[r2SCAN+rVV10] α-cristobalite SiO2(101) with 4.9 single silanols per nm², reaction O-Si(OEt)3* + N2H4 → O-Si(OEt)2(NHNH2)* + EtOH (co-reactant's ligand exchange; following O-H* + Si(OEt)4 → O-Si(OEt)3* + EtOH; the grafted Si is bonded to one O of the surface), 1.63 nm² cell: highest occupied level of the slab (before the step, relative to vacuum) = -7.14 eV, lowest unoccupied level of the slab (before the step, relative to vacuum) = -1.09 eV, change in the cell's outward dipole (at the transition state, from the surface before the step) = 0.71 e Å
[r2SCAN+rVV10] otherwise passivated Si(001)-(2×1):Cl surface, reaction GeH3SiH3(g) → GeH3* + SiH3* (dissociative adsorption) at the two atoms of one dimer (bare Si and bare Si), computational cell spanning 2.36 nm^2 (remark: its k-points omit Γ, so the gap may be too wide): highest occupied level of the slab (before the step, relative to vacuum) = -6.07 eV, lowest unoccupied level of the slab (before the step, relative to vacuum) = -4.90 eV